Calculations on the yttrium–hydrogen complex (Y_Zr–Hᵢ) in ordered Hf₀.₅Zr₀.₅O₂ (Pc) (net spin 1 μB at charge -1 and 0 μB at charge -2, in a metastable form at charge -2) with DD-r²SCAN (remark: one charge is never the lowest (negative U); such values missed their lab check) yield a vertical defect-to-conduction-band transition energy, initial charge -2 of 5.25 eV.
With HSE06, we obtain for the silicon–tungsten complex (SiHf–WHf) in monoclinic HfO₂ (P2₁/c) (net spin 1 μB at charge -1 and 2 μB at charge -2, in a metastable form at charge -1) (remark: may be a broken-symmetry spin state; such energies were too low in their lab check) a vertical defect-to-conduction-band transition energy, initial charge -2 of 2.24 eV.
Calculations on an arsenic substitutional on gallium (AsGa) in beta-Ga₂O₃ (C2/m) (on the Ga site with 4 O neighbours at a mean 1.84 Å, net spin 0 μB at charge +2 and 1 μB at charge +1) with HISS (remark: one charge is never the lowest (negative U); such values missed their lab check) yield a vertical defect-to-conduction-band transition energy, initial charge +1 of 3.41 eV.
Calculations on the gold–chromium complex (Au_Si–Crᵢ) in Si (net spin 3 μB at charge 0 and 4 μB at charge -1) with HSE06 (remark: such energies were too low in their lab check) yield a vertical defect-to-conduction-band transition energy, initial charge -1 of 0.23 eV, a vertical emission energy for radiative capture of a hole by the defect in charge state -1 of 0.91 eV and a vertical optical transition energy for hole ionization at q = 0 of 1.11 eV.